Q: What does DFT (PBEsol) give for Ti2HfO6 in P-3m1, no. 164?
A: The formation energy from the elements is -3.11 eV per atom.

Experimentally, CoSb2 (P21/c) has a formation enthalpy of -54 kJ/mol, or -0.187 eV/atom (298 K).
Q: What does r2SCAN meta-GGA give for CoSb2 in Pa-3, no. 205 (remark: doubtful: it includes the strain energy of another functional's geometry)?
A: The formation energy from the elements is 0.07 eV per atom.

Q: What does DFT (PBE) give for YCoGa5 in P4/mmm?
A: The formation energy from the elements is -0.47 eV per atom.

Task: estimate the vdW-DF-cx result for LiTlOS in P4/nmm, no. 129.
Answer: formation energy from the elements -0.73 eV per atom

Task: estimate the PBE+D3(BJ) result for MgCaCl4 in C2/m, no. 12 (C2/m order with 50% unlike pairs).
Answer: formation energy from the elements -2.26 eV per atom

Q: What does PET-OMat-S (machine-learned potential) give for TiNbHfN3 in Imm2, no. 44?
A: The formation energy from the elements is -1.52 eV per atom.

Task: estimate the PET-OMAD-S (machine-learned potential) result for ZrCaNP in R3m, no. 160.
Answer: formation energy from the elements -1.38 eV per atom

Task: estimate the PET-OMat-S (machine-learned potential) result for Al6CuRu in P-6m2, no. 187.
Answer: formation energy from the elements -0.26 eV per atom